Simulation summary

HSE06 gives As<sub>Si</sub>-S<sub>Si</sub> in diamond cubic Si (space group Fd-3m) (charge 0, spin 1/2, about Cs symmetry, nucleus: Si with 1 S at 2.28 Å and 3 Si at 2.33 to 2.36 Å, 3.95 Å from the atom with the most spin) (remark: the cell is far too small for this state; the isotropic part lacks core polarization) a ²⁹Si a<sub>iso</sub> of -23.4 MHz and an anisotropic ²⁹Si hyperfine constant b (A∥ = a + 2b) of -7.79 MHz. PBEsol on HSE06 geometries predicts that B<sub>C</sub>-P<sub>Si</sub> in 4H-SiC (4H polytype, charge +1, spin 1/2, on the quasi-cubic site of C and the quasi-cubic site of Si, about C1 symmetry, nucleus: Si with 3 C at 1.87 to 1.90 Å and 1 B at 2.02 Å, 2.02 Å from the atom with the most spin) (remark: the isotropic part lacks core polarization) has a ²⁹Si a<sub>iso</sub> of -8.53 MHz and an anisotropic ²⁹Si hyperfine constant b (A∥ = a + 2b) of -10.1 MHz. DD-PBE0 on HSE06 geometries predicts that C<sub>Si</sub>-Li<sub>i</sub> in α-quartz SiO<sub>2</sub> (space group P3<sub>2</sub>21) (charge 0, spin 1/2, about C1 symmetry, nucleus: Si with 4 O at 1.61 to 1.64 Å, 2.66 Å from the atom with the most spin) (remark: the isotropic part lacks core polarization) has a ²⁹Si a<sub>iso</sub> of -10.6 MHz and an anisotropic ²⁹Si hyperfine constant b (A∥ = a + 2b) of -1.80 MHz. DD-PBE0 on HSE06 geometries predicts that the Hg<sub>Si</sub> defect in zinc blende SiGe (space group F-43m) (an ordered alloy, charge 0, spin 1, about C3v symmetry, nucleus: Si with 4 Ge at 2.37 to 2.40 Å, 4.78 Å from the atom with the most spin, mean of 3 alike) (remark: the ground state is unsure; the isotropic part lacks core polarization) has a ²⁹Si a<sub>iso</sub> of -2.47 MHz and an anisotropic ²⁹Si hyperfine constant b (A∥ = a + 2b) of -1.16 MHz.